Calculated properties

Crystal  Space group  Method  Result
Ca5Ga2Sb  I4/mcm, no. 140  r²SCAN  μ_0M_s 0.098 T; spin polarization at the Fermi level 5 %
KBa2USe5  Immm, no. 71  r2SCAN+rVV10  V/N 35.5 A^3/atom
C7H10CuO10  P-1, no. 2  HSE  calculated band gap 4.17 eV
SrRhH5  Pbcm, no. 57  r2SCAN shifted to the HSE06 gap  calculated E_onset − Eg 0.51 eV; direct-transition absorption onset at α = 10 × 10⁴ cm⁻¹ 3.61 eV; absorption coefficient at 589 nm from direct transitions 0.00 per μm; ideal solar cell efficiency for a 0.5 μm thick absorber with direct absorption only 3.7 %